DFT results

formula	symmetry	case	method	remark	result
Al3SrSi	I4mm, No. 107	Sb on the Si site, 1 in 5	optB88-vdW	doubtful: it includes the strain energy of another functional's geometry	substitution energy 0.22 eV
W2Ca2N5	C2/m, No. 12	-	PET-MAD-S 1.6 (machine-learned potential)	without LO-TO splitting	highest zone-center phonon frequency 902 cm⁻¹
Al2Ga2BP5	Cm, No. 8	-	GFN1-xTB (tight binding)	-	bulk modulus 79 GPa
MoP	P-6m2	Ru substituting for Mo, 1 in 27	PET-MAD-S 1.6 (machine-learned potential)	-	substitution energy 0.86 eV